Computed values

formula & space group & case & method & remark & net spin magnetic moment per cell [Bohr magnetons] & largest single-site spin moment (m$_{max}$) [Bohr magnetons] \\
\hline
MgZn3O4 & P-4m2 & N substituting for O (next to 4 Zn), 1 in 16 & r2SCAN+rVV10 & doubtful & 0.333 & 0.142 \\